Simulation summary

Compound & Case & Method & Remark & net Bader charge of the carbon atom in the ground state [e] & Bader charge on core-ionised C, counting the hole's positive charge [e] & Bader electron gain ΔN of the adsorbate in response to core ionization (overestimates the transferred charge) \\
\hline
bare Ru(0001) slab & C atom (bonded to H and 2 C, and to Ru of the surface; C-C 1.44 to 1.45 Å, C-surface Ru 2.42 Å) of intact adsorbed Mo(C6H6)2, adsorbate coverage of 0.99 per nm² & r2SCAN on r2SCAN+rVV10 geometries & partly dissociated, with a bond stretched by over 18%; at best metastable, as a reacted form is lower & -0.19 & -1.20 & 0.89 \\